Relaxed structures from a DFT study of the reaction Ga(C2H5)3(g) → Ga(C2H5)2* + C2H5* (dissociative adsorption; Ga(C2H5)2 goes to the N atom and C2H5 to the In atom) at two top atoms that face each other across a trough (bare In and bare N) on clean InN(10-10)

They can include metastable forms and reference structures, such as a clean host or a free molecule. Learned potentials proposed many of the starting structures, and made any amorphous part.

A slab (C6GaH31In48N48), relaxed in r2SCAN+rVV10 with the first 48 atoms held:
134
Lattice="14.1508 0 0 0 11.4112 0 0 0 27.5" pbc="T T F"
H 0 5.147 6
H 3.538 5.147 6
H 7.075 5.147 6
H 10.613 5.147 6
H 0 10.852 6
H 3.538 10.852 6
H 7.075 10.852 6
H 10.613 10.852 6
H 0 2.487 6.701
H 3.538 2.487 6.701
H 7.075 2.487 6.701
H 10.613 2.487 6.701
H 0 8.193 6.701
H 3.538 8.193 6.701
H 7.075 8.193 6.701
H 10.613 8.193 6.701
In 0 0 7.658
In 3.538 0 7.658
In 7.075 0 7.658
In 10.613 0 7.658
N 0 2.165 7.658
N 3.538 2.165 7.658
N 7.075 2.165 7.658
N 10.613 2.165 7.658
In 0 5.706 7.658
In 3.538 5.706 7.658
In 7.075 5.706 7.658
In 10.613 5.706 7.658
N 0 7.87 7.658
N 3.538 7.87 7.658
N 7.075 7.87 7.658
N 10.613 7.87 7.658
In 1.769 2.853 8.68
In 5.307 2.853 8.68
In 8.844 2.853 8.68
In 12.382 2.853 8.68
N 1.769 5.018 8.68
N 5.307 5.018 8.68
N 8.844 5.018 8.68
N 12.382 5.018 8.68
In 1.769 8.558 8.68
In 5.307 8.558 8.68
In 8.844 8.558 8.68
In 12.382 8.558 8.68
N 1.769 10.723 8.68
N 5.307 10.723 8.68
N 8.844 10.723 8.68
N 12.382 10.723 8.68
N 1.78 2.132 10.708
N 5.306 2.13 10.699
N 8.837 2.132 10.706
N 12.384 2.131 10.703
In 1.769 5.652 10.736
In 5.306 5.654 10.735
In 8.846 5.654 10.736
In 12.382 5.658 10.737
N 1.764 7.834 10.7
N 5.309 7.835 10.701
N 8.848 7.835 10.702
N 12.38 7.838 10.708
In 1.772 11.365 10.738
In 5.305 11.369 10.727
In 8.839 11.365 10.738
In 12.382 11.362 10.734
In 0.005 2.847 11.695
In 3.553 2.844 11.72
In 7.063 2.848 11.71
In 10.612 2.85 11.692
In 3.534 8.546 11.685
In 7.081 8.543 11.693
In 10.61 8.549 11.707
In 0 8.551 11.701
N 0 5 11.767
N 3.539 4.997 11.76
N 7.076 5.002 11.761
N 10.614 5.003 11.768
N 0.002 10.704 11.761
N 3.55 10.703 11.776
N 7.06 10.698 11.773
N 10.611 10.702 11.758
N 0.001 2.117 13.778
N 3.572 2.124 13.799
N 7.048 2.122 13.777
N 10.622 2.118 13.772
N 0.004 7.823 13.789
N 3.522 7.815 13.754
N 7.098 7.817 13.775
N 10.599 7.826 13.798
In 0.004 5.665 13.884
In 3.541 5.651 13.873
In 7.078 5.651 13.877
In 10.608 5.667 13.888
In 3.526 11.383 13.866
In 7.072 11.381 13.858
In 10.619 11.377 13.867
In 14.144 11.374 13.875
In 1.779 2.988 14.542
In 8.838 2.979 14.533
In 12.385 3.008 14.544
In 5.307 8.598 14.541
In 1.771 8.708 14.562
In 8.839 8.721 14.588
In 12.38 8.701 14.551
In 5.319 3.006 14.702
N 1.772 5.009 14.816
N 8.843 4.998 14.817
N 12.382 5.028 14.825
N 5.309 5.058 14.839
N 1.766 10.733 14.81
N 12.379 10.723 14.818
N 8.841 10.753 14.8
N 5.295 10.658 14.853
H 6.409 1.686 16.373
H 4.581 1.734 16.462
H 3.527 8.307 16.528
Ga 5.354 10.851 16.881
C 5.522 1.473 16.992
H 6.8 8.704 16.983
H 7.832 10.128 17.039
H 2.792 10.686 17.199
C 6.91 9.704 17.448
C 3.48 8.671 17.572
C 3.643 10.185 17.671
H 2.526 8.299 17.966
H 4.273 8.127 18.093
C 5.599 2.183 18.337
H 5.605 3.274 18.259
H 3.631 10.47 18.73
H 6.507 1.888 18.866
H 4.752 1.903 18.966
C 7.002 9.536 18.965
H 7.817 8.873 19.273
H 6.079 9.131 19.386
H 7.173 10.501 19.45

A slab (C6GaH31In48N48), relaxed in r2SCAN+rVV10 with the first 48 atoms held:
134
Lattice="14.1508 0 0 0 11.4112 0 0 0 27.5" pbc="T T F"
H 0 5.147 6
H 3.538 5.147 6
H 7.075 5.147 6
H 10.613 5.147 6
H 0 10.852 6
H 3.538 10.852 6
H 7.075 10.852 6
H 10.613 10.852 6
H 0 2.487 6.701
H 3.538 2.487 6.701
H 7.075 2.487 6.701
H 10.613 2.487 6.701
H 0 8.193 6.701
H 3.538 8.193 6.701
H 7.075 8.193 6.701
H 10.613 8.193 6.701
In 0 0 7.658
In 3.538 0 7.658
In 7.075 0 7.658
In 10.613 0 7.658
N 0 2.165 7.658
N 3.538 2.165 7.658
N 7.075 2.165 7.658
N 10.613 2.165 7.658
In 0 5.706 7.658
In 3.538 5.706 7.658
In 7.075 5.706 7.658
In 10.613 5.706 7.658
N 0 7.87 7.658
N 3.538 7.87 7.658
N 7.075 7.87 7.658
N 10.613 7.87 7.658
In 1.769 2.853 8.68
In 5.307 2.853 8.68
In 8.844 2.853 8.68
In 12.382 2.853 8.68
N 1.769 5.018 8.68
N 5.307 5.018 8.68
N 8.844 5.018 8.68
N 12.382 5.018 8.68
In 1.769 8.558 8.68
In 5.307 8.558 8.68
In 8.844 8.558 8.68
In 12.382 8.558 8.68
N 1.769 10.723 8.68
N 5.307 10.723 8.68
N 8.844 10.723 8.68
N 12.382 10.723 8.68
N 1.775 2.13 10.706
N 5.306 2.135 10.699
N 8.846 2.128 10.701
N 12.384 2.133 10.71
In 1.767 5.656 10.737
In 5.306 5.656 10.735
In 8.848 5.657 10.736
In 12.382 5.651 10.739
N 1.771 7.838 10.707
N 5.306 7.835 10.7
N 8.845 7.837 10.703
N 12.38 7.833 10.703
In 1.766 11.362 10.735
In 5.305 11.372 10.726
In 8.842 11.362 10.736
In 12.378 11.364 10.737
In 0.008 2.841 11.71
In 10.61 2.842 11.707
In 3.543 2.856 11.704
In 7.076 2.858 11.689
In 3.544 8.541 11.704
In 7.073 8.539 11.696
In 10.613 8.55 11.7
In 14.148 8.551 11.696
N 0.001 4.994 11.766
N 3.537 5.009 11.766
N 7.077 5.01 11.763
N 10.613 4.996 11.768
N 3.546 10.697 11.758
N 7.063 10.694 11.761
N 10.609 10.704 11.77
N 14.148 10.706 11.765
N 7.073 2.121 13.743
N 0.015 2.117 13.799
N 3.552 2.127 13.774
N 10.604 2.115 13.795
N 3.556 7.825 13.796
N 7.071 7.827 13.779
N 10.609 7.813 13.784
N 14.145 7.808 13.775
In 3.504 11.39 13.835
In 7.089 11.389 13.838
In 0.004 5.651 13.883
In 3.544 5.656 13.886
In 7.073 5.661 13.883
In 10.61 5.654 13.886
In 10.605 11.371 13.888
In 14.141 11.372 13.883
In 1.765 8.684 14.536
In 12.381 8.697 14.547
In 1.789 2.993 14.597
In 5.323 2.983 14.592
In 8.824 2.986 14.579
In 12.383 2.989 14.555
In 5.321 8.659 14.61
In 8.844 8.696 14.554
N 1.773 5.023 14.83
N 5.309 5.017 14.829
N 8.84 5.013 14.824
N 12.382 5.011 14.822
N 1.766 10.703 14.793
N 5.286 10.743 14.81
N 8.827 10.72 14.817
N 12.375 10.718 14.824
H 2.425 1.324 16.322
H 7.54 1.162 16.499
H 6.15 2.246 16.666
Ga 5.366 11.137 16.793
H 5.386 8.559 16.928
H 7.057 9.178 16.856
C 6.605 1.31 17.06
C 2.91 1.441 17.306
H 3.604 2.291 17.261
C 6.086 9.326 17.356
H 2.897 10.712 17.478
C 3.599 0.121 17.654
H 2.117 1.716 18.009
C 6.897 1.552 18.541
H 3.816 0.112 18.73
H 7.507 2.442 18.721
C 6.214 9.005 18.844
H 7.432 0.699 18.965
H 6.546 7.982 19.041
H 5.973 1.667 19.113
H 6.936 9.68 19.308
H 5.26 9.149 19.356

A slab (C6GaH31In48N48), relaxed in r2SCAN+rVV10 with the first 48 atoms held:
134
Lattice="14.1508 0 0 0 11.4112 0 0 0 27.5" pbc="T T F"
H 0 5.147 6
H 3.538 5.147 6
H 7.075 5.147 6
H 10.613 5.147 6
H 0 10.852 6
H 3.538 10.852 6
H 7.075 10.852 6
H 10.613 10.852 6
H 0 2.487 6.701
H 3.538 2.487 6.701
H 7.075 2.487 6.701
H 10.613 2.487 6.701
H 0 8.193 6.701
H 3.538 8.193 6.701
H 7.075 8.193 6.701
H 10.613 8.193 6.701
In 0 0 7.658
In 3.538 0 7.658
In 7.075 0 7.658
In 10.613 0 7.658
N 0 2.165 7.658
N 3.538 2.165 7.658
N 7.075 2.165 7.658
N 10.613 2.165 7.658
In 0 5.706 7.658
In 3.538 5.706 7.658
In 7.075 5.706 7.658
In 10.613 5.706 7.658
N 0 7.87 7.658
N 3.538 7.87 7.658
N 7.075 7.87 7.658
N 10.613 7.87 7.658
In 1.769 2.853 8.68
In 5.307 2.853 8.68
In 8.844 2.853 8.68
In 12.382 2.853 8.68
N 1.769 5.018 8.68
N 5.307 5.018 8.68
N 8.844 5.018 8.68
N 12.382 5.018 8.68
In 1.769 8.558 8.68
In 5.307 8.558 8.68
In 8.844 8.558 8.68
In 12.382 8.558 8.68
N 1.769 10.723 8.68
N 5.307 10.723 8.68
N 8.844 10.723 8.68
N 12.382 10.723 8.68
N 1.778 2.134 10.707
N 5.307 2.13 10.7
N 8.833 2.133 10.709
N 12.382 2.132 10.702
In 1.769 5.653 10.736
In 5.307 5.654 10.735
In 8.844 5.652 10.737
In 12.383 5.659 10.737
N 1.765 7.834 10.7
N 5.307 7.836 10.705
N 8.848 7.834 10.702
N 12.384 7.839 10.709
In 1.772 11.366 10.736
In 5.307 11.368 10.725
In 8.84 11.366 10.738
In 12.382 11.363 10.731
In 3.552 2.849 11.715
In 7.06 2.847 11.72
In 10.61 2.85 11.692
In 0.002 2.851 11.692
In 0.004 8.55 11.708
In 3.53 8.541 11.692
In 7.082 8.542 11.693
In 10.613 8.55 11.704
N 0 5.005 11.769
N 3.539 5.002 11.763
N 7.074 5 11.764
N 10.614 5.003 11.766
N 0.001 10.703 11.754
N 3.551 10.696 11.764
N 7.062 10.698 11.771
N 10.612 10.703 11.753
N 3.568 2.125 13.785
N 7.041 2.122 13.796
N 10.622 2.118 13.772
N 14.142 2.12 13.771
N 0.017 7.828 13.799
N 3.513 7.811 13.773
N 7.1 7.808 13.777
N 10.605 7.825 13.793
In 3.532 11.384 13.845
In 3.538 5.644 13.881
In 7.075 5.64 13.882
In 0.009 5.669 13.888
In 10.609 5.666 13.885
In 7.078 11.382 13.858
In 10.626 11.377 13.862
In 14.14 11.378 13.861
In 1.774 2.976 14.537
In 8.84 2.973 14.539
In 12.382 3.013 14.545
In 5.306 8.593 14.527
In 1.776 8.724 14.593
In 8.844 8.715 14.579
In 12.385 8.698 14.552
In 5.302 2.992 14.721
N 1.77 4.996 14.82
N 5.306 5.048 14.847
N 8.847 4.993 14.813
N 12.383 5.033 14.824
N 5.302 10.653 14.831
N 8.849 10.746 14.787
N 12.383 10.721 14.815
N 1.767 10.757 14.787
H 4.335 1.617 16.394
H 6.159 1.65 16.495
H 3.564 8.832 16.814
H 7.753 10.185 16.861
Ga 5.254 10.765 16.862
C 5.219 1.394 17.019
H 2.707 10.332 17.119
H 6.789 8.756 17.257
C 3.593 9.765 17.417
C 6.921 9.832 17.479
H 5.104 3.185 18.297
C 5.125 2.094 18.369
H 4.22 1.783 18.894
C 3.543 9.385 18.896
H 5.973 1.824 19
C 7.268 10.006 18.959
H 4.375 8.735 19.174
H 2.62 8.863 19.168
H 8.166 9.453 19.25
H 7.454 11.058 19.189
H 3.608 10.273 19.53
H 6.46 9.676 19.615
